{"compound": "Sr2MnReO6 double perovskite", "method": "r2SCAN+U", "states at Fermi level with spin-orbit coupling [per eV per atom]": 0.16}
{"compound": "Tl2PbNpS4", "space_group": "P2/m", "method": "HSE06 hybrid DFT", "calculated band gap [eV]": 1.18}
{"compound": "Co2PdPtSi2", "space_group": "P4mm", "method": "r2SCAN meta-GGA", "nearest neighbours (Co–Si) [Å]": 2.26, "nearest neighbours (Pd–Si) [Å]": 2.37, "nearest neighbours (Pt–Si) [Å]": 2.39}
{"compound": "Rb2AsO3F", "space_group": "Pnma", "method": "r2SCAN meta-GGA", "field gradient Vzz (As) [×10²¹ V/m²]": 23.5, "field gradient's asymmetry (As)": 0.03, "quadrupole coupling size (As) [MHz]": 177, "highest NQR line (As) [MHz]": 88.3, "field gradient Vzz (F) [×10²¹ V/m²]": 15.1, "field gradient's asymmetry (F)": 0.02}